Computed values

According to PBEsol on HSE06 geometries, a substitutional Ir dopant (IrSi) in elemental silicon (charge 0, spin 1/2, about C3v symmetry, nucleus: Si with 1 Ir at 2.31 Å and 3 Si at 2.35 to 2.39 Å, 2.31 Å from the atom with the most spin, mean of 3 alike) (remark: rough, as it's sensitive to the k-mesh; the isotropic part lacks core polarization) has a ²⁹Si isotropic hf coupling (Axx + Ayy + Azz)/3 of -4.18 MHz and an anisotropic ²⁹Si hyperfine constant b (A∥ = a + 2b) of -2.21 MHz.
According to PBEsol on HSE06 geometries, the O–Ge complex (O_i–Ge_Si) in alpha-quartz silicon(IV) oxide in P3221, trigonal (charge +1, spin 1/2, about C1 symmetry, nucleus: Si with 4 O at 1.60 to 1.63 Å, 4.71 Å from the atom with the most spin) (remark: the isotropic part lacks core polarization) has a ²⁹Si isotropic hf coupling (Axx + Ayy + Azz)/3 of -0.76 MHz and an anisotropic ²⁹Si hyperfine constant b (A∥ = a + 2b) of -0.33 MHz.